Calculated properties

The reaction Hf(MeCp)2Me2 → C14H19Hf* + H* (by C-H scission, on the surface's metal atoms; Hf(MeCp)2Me2 = dimethylbis(methylcyclopentadienyl)hafnium) on clean TiN(100) (1.78 nm² cell, gas at 10 Pa) was studied in transition-state theory on optB88-vdW//r²SCAN+rVV10 (remark: r2SCAN+rVV10 missed its lab check on sticking probabilities), where its Arrhenius activation energy of the reaction from the adsorbed state at 250 °C equals 1.36 eV, its log10 k_fwd (k_fwd in s⁻¹, adsorbed reactant) at 250 °C equals -0.8 and its log10 of the reaction probability per surface collision at 250 °C equals -8.2.
Within transition-state theory on ωB97M-V//r²SCAN+rVV10, the reaction O-H* + Ru(EtCp)(dmpd) → O-Ru(EtCp)* + Hdmpd (Ru(EtCp)(dmpd) = (2,4-dimethylpentadienyl)(ethylcyclopentadienyl)ruthenium) at a full inhibitor layer of (dimethylamino)trimethylsilane (bound by SiMe3(NMe2) + H* → SiC3H9* + C2H7N; 2.8 per nm²), less one molecule per cell, on amorphous SiO2 with 4.1 OH per nm² (1.45 nm² cell, gas at 10 Pa) (remark: not checked against measurements; from a constrained structure, not a true saddle; one patch of a glass that a learned potential made; the slab has a lower form; the top may be a constrained point on the way into the layer; with estimated vibrations) is found to have a log10 k_fwd (k_fwd in s⁻¹, adsorbed reactant) at 250 °C of -3.8, a log10 of the reverse rate constant in s⁻¹ at 250 °C of 3.3 and a log10 of the reaction probability per surface collision at 250 °C of -15.0.
The reaction GaCl3 → GaCl2* + Cl* on a-HfO2 (6.7 OH/nm²) (1.19 nm² cell) was studied in r²SCAN+rVV10 (remark: one patch of a glass that a learned potential made; other bonds change too), where its Ga-O distance of the bond formed in the reaction, in the product geometry equals 1.86 Å and its Cl-Hf distance of the bond formed in the reaction, in the product geometry equals 2.52 Å.
Within r²SCAN+rVV10, a full inhibitor layer of (tert-butyl)(dimethylamino)dimethylsilane (bound by SiMe2(tBu)(NMe2) → SiC8H20N* + ½ H2) on bare W(110) (1.48 nm² cell, 2.0 molecules per nm²) (remark: its electronic state is in doubt) is found to have a maximum opening diameter after the weakest-bound molecule is lost of 6.4 Å, a fraction of surface area covered by the molecules' vdW spheres of 0.94, a largest opening diameter of 1.2 Å and an average height of each molecule's highest atom above the surface of 6.9 Å.